reactant complex (RC) for the ligand-exchange reaction GaF3 + SiH3N(CH3)2 → Ga(N(CH3)2)F2 + SiH3F in the gas phase, singlet
functional: ωB97X-D3(BJ)
interatomic distance R(Ga-F) for the bond cleaved during the reaction: 1.77 Å
MBO(Ga–F) for the bond broken during the reaction: 0.92
interatomic distance R(Si-N) for the bond cleaved during the reaction: 1.80 Å
MBO(Si–N) for the bond broken during the reaction: 0.89
d(Ga–N) for the bond formed by the reaction: 2.03 Å
bond order (Mayer) of the Ga–N bond formed on going from reactants to products: 0.55

gaseous GaF3(NHMe2)
functional: PBE0-D3(BJ)
d_Ga-F (central atom-ligand bond): 1.754 Å
d_Ga-N (central atom-ligand bond): 2.028 Å
intrinsic atomic orbital charge on the central Ga: 1.44 e
Bader partial charge on the Ga centre: 2.05 e